DFT results

InBH4 (space group F-43m); r2SCAN+rVV10; net spin moment: 0.00 μB/atom
monoclinic Na2VSi2O7 (space group C2/c, #15); r2SCAN+U (remark: the magnetic order is undecided); net spin moment: 0.08 μB/atom
DyRu2Ge2 (space group I4/mmm); r²SCAN (remark: 4f moments left out); net spin moment: 0.00 μB/atom
rhombohedral NaBiSe2 (space group R-3m, #166); r2SCAN+rVV10; net spin moment: 0.00 μB/atom
trigonal Cr9Te16 (space group P-3m1, #164); r2SCAN+rVV10 (remark: the magnetic order is undecided); net spin moment: 0.00 μB/atom
monoclinic Cs2GaTaSe4S (space group P21, #4); r2SCAN+rVV10; net spin moment: 0.00 μB/atom
monoclinic Sm2HfN3 (space group P21/m, #11); r²SCAN (remark: 4f moments left out); net spin moment: 0.00 μB/atom
orthorhombic BC2N (space group Pmm2, #25); r2SCAN+rVV10; net spin moment: 0.00 μB/atom
tetragonal Zn2AuAlSe4 (space group I-42m, #121); r²SCAN; net spin moment: 0.00 μB/atom
monoclinic CaSb2O4 (space group C2/m, #12); r²SCAN; net spin moment: 0.00 μB/atom
cubic Ir16ZnAl15 (space group Fm-3m, #225); r²SCAN; net spin moment: 0.00 μB/atom
monoclinic Mn9Fe11Ge12 (space group C2/m, #12); r²SCAN; net spin moment: 0.66 μB/atom